First-principles data

compound; case; theory; remark; result
GB diffusion of Zn in fcc Rh, Σ9 (221)[1-10] symmetric tilt boundary; -; DFT (r2SCAN); this method missed its lab check; "energy of the substitutional Zn above the most stable state of Zn there 0.00 eV; energy of the pair of substitutional Zn and a vacancy on Rh sites above the most stable state of Zn there 1.07 eV; energy of the Zn interstitial or interstitialcy above the most stable state of Zn there 1.12 eV"
zinc interfacial diffusion at the coincidence-lattice interface of Ru(0001) against Ti-terminated TiN(111); coincidence-site match of 16:13 surface cells, θ = 13.9°, TiN strain 0.3%, 0.3%; DFT (PBEsol); "the same calculation in r2SCAN missed its lab check; an idealized interface"; "energy of the substitutional Zn above the most stable state of Zn there 0.00 eV; energy of the pair of substitutional Zn and a vacancy on Ru sites above the most stable state of Zn there 1.62 eV"